compound  case  method  remark  log10 of the uptake rate on W(110) over that on SiOCH (250 °C)  log10 of the uptake rate on W(110) over that on SiOCH (350 °C)
bare W(110) versus methylated amorphous SiO2 (SiOCH model) with 2.8 Si-CH3 per nm² and 1.4 OH per nm²  initial uptake of bis(ethylcyclopentadienyl)ruthenium after the inhibitor acetylacetone (enol) (100 Pa; a full layer wherever it stays), precursor supplied at 10 Pa  transition-state theory on rev-vdW-DF2//r2SCAN+rVV10 (no better than guessing on published processes)  this method missed its lab check on sticking probabilities; first steps on ideal surfaces, not a film's selectivity; one patch of a glass that a learned potential made; the slab may have a lower form; this approach missed its lab check on selectivity; uptake on SiOCH may be too high; uptake on W(110) may be too high  1.4  0.4